First-principles data

[LDA (VWN)] tetragonal ordered Fe3Al0.5Ga0.5 (P4/mmm), superlattice, 1/1 stacking: magnetic moment = 1.40 μB/atom
[r²SCAN+rVV10+SOC] Mn2SSe2, free-standing 2D crystal, bilayer, 0° twist, Se atop Se: magnetic moment = 1.60 μB/atom
[PBEsol] orthorhombic TiWSi2O8 (Imm2), superlattice, 1/1 stacking: magnetic moment = 0.03 μB/atom
[AM05] hexagonal MnCoSi (P63/mmc): magnetic moment = 0.80 μB/atom
[PBEsol] tetragonal ZrNbFe (P4/mmm), superlattice, 1/1 stacking: magnetic moment = 0.09 μB/atom
[BEEF-vdW] D022 VPd3 (I4/mmm): magnetic moment = 0.17 μB/atom
[r2SCAN] tetragonal CuAgAlFeS4 (I-4), superlattice, 1/1 stacking (remark: not the ground state): magnetic moment = 0.62 μB/atom
[r2SCAN] tetragonal Pt2NiGa (I4/mmm): magnetic moment = 0.23 μB/atom
[HSEsol] MnFeNi4GaSi (P4mm), 2 + 2 superlattice: magnetic moment = 1.12 μB/atom
[r2SCAN] tetragonal PrFeGe3 (I4mm): magnetic moment = 0.53 μB/atom
[PBEsol] CrHfCN (Pmma), 2 + 2 superlattice: magnetic moment = 0.55 μB/atom
[OFR2] monoclinic MnFe3PdNi (Pm): magnetic moment = 1.94 μB/atom
[WC] Co2AgAl (P4/mmm): magnetic moment = 0.51 μB/atom
[r2SCAN] tetragonal Ta3Fe2 (I4/mmm): magnetic moment = 0.68 μB/atom
[SCAN+rVV10] tetragonal Mo2CoNi (I4/mmm): magnetic moment = 0.23 μB/atom
[PBEsol+SOC] tetragonal ordered MnAl0.5In0.5 (P4/mmm): magnetic moment = 1.28 μB/atom
[HISS] NdCd (Pm-3m) (remark: doubtful: the run may have ended in a false, metastable or unconverged electronic or spin state): magnetic moment = 2.09 μB/atom
[r2SCAN] tetragonal MgIr2CoC (P4/mmm) (remark: doubtful): magnetic moment = 0.33 μB/atom
[TASK] tetragonal Ta2VFe (P4/mmm) (remark: doubtful): magnetic moment = 0.06 μB/atom
[PBEsol] Mn4Fe2Pb3Ge3 (Pmmm), 1 + 1 superlattice: magnetic moment = 0.95 μB/atom
[HSE06] Zr2Mn2Co2SnPb (Pmn21), 2 + 2 superlattice (remark: doubtful: the cells may be in different spin or electronic states, so their differences needn't come from the stated change): magnetic moment = 1.13 μB/atom
[LDA] γ-Ni: magnetic moment = 0.60 μB/atom [lab value: saturation moment per atom = 0.6 μB (bulk value)]
[LDA] CoCuAuNi2 (P4mm), 1 + 1 superlattice: magnetic moment = 0.48 μB/atom
[HSE12s] hexagonal NpGa2 (P6/mmm): magnetic moment = 1.49 μB/atom